Pt$_{2}$S$_{2}$SeTe (Cm, monoclinic)
functional: DFT (LDA)
shortest distance from Te to its first shell of neighbours: 2.629 Å
longest distance from Te to its first shell of neighbours: 2.641 Å

Te (C2/m)
functional: DFT-PBEsol
shortest distance from Te to its first shell of neighbours: 3.092 Å
longest distance from Te to its first shell of neighbours: 3.246 Å